First-principles data

| formula | symmetry | case | theory | remark | result | experimental value |
|---|---|---|---|---|---|---|
| Zn2OS | I-42d | - | HISS | - | directionally averaged hole effective mass (harmonic mean) 0.747 m_0; isotropic shear modulus μ (Hill approximation) 43.28 GPa; polycrystalline Young's modulus (Hill) 115.2 GPa; C11 143.8 GPa; C12 96.17 GPa; C13 97.60 GPa | - |
| Cu2Sb-type manganese aluminum germanide | - | +2% biaxial strain in the (110) plane | MACE-MPA-0 (machine-learned potential) | - | E_strained − E_unstrained 7.862 meV/atom; mean in-plane stress (negative in compression) 4.095 GPa | - |
| ordered Ti2Mo0.5W0.5Al3 | C2/m | +1.6% uniaxial strain along [010] | r2SCAN+SOC | - | atomic volume 15.7 A^3/atom | - |
| Fe4Sn3 | I4/mmm | - | PET-OMat-S (machine-learned potential) | without LO-TO splitting | ω_max(Γ) 223 cm^-1 | - |
| BaAu2Ni | R-3m | - | r2SCAN meta-GGA | - | atomic volume 24.1 A^3/atom | - |
| IrPtCuGa | F-43m | - | HSE06 hybrid DFT | - | calculated E_gap 0.00 eV | - |
| ordered Ga0.5Al0.5P0.25Sb0.75 | P3m1 | - | PET-MAD-S 1.6 (machine-learned potential) | - | isotropic shear modulus μ (Hill approximation) 32.98 GPa; polycrystalline Young's modulus (Hill) 83.03 GPa; C11 103.6 GPa; C12 39.14 GPa; C13 26.67 GPa; C33 124.0 GPa | - |
| FrAlTe2 | P63/mmc | - | DFT (PBEsol) | - | CBM effective mass 0.30 m_0 | - |
| 10H-zinc(II) sulfide | - | - | DD-r2SCANH | - | calculated minimum direct energy gap 3.976 eV | ZnS (β, F-43m): band gap 3.54 eV (300 K) |
| ScTaO4 | C2/c | -2.4% biaxial strain in the (001) plane | r2SCAN meta-GGA | without LO-TO splitting | ω_max(Γ) 847 cm^-1 | - |
| ordered In0.4Ga0.4Al0.2P | R3m | - | PET-OMAD-S (machine-learned potential) | - | C44 31.14 GPa; polycrystalline Poisson's ratio ν (Hill average) 0.289; hardness (Vickers, empirical estimate) 5.385 GPa; longitudinal sound velocity vl (polycrystalline) 5.407 km s⁻¹; aggregate shear-wave velocity VS 2.946 km s⁻¹; Debye temperature from elastic constants 347.8 K | - |
| LuPtSi | Pnma | - | PET-OMAD-S (machine-learned potential) | - | atomic volume 17.5 A^3/atom | - |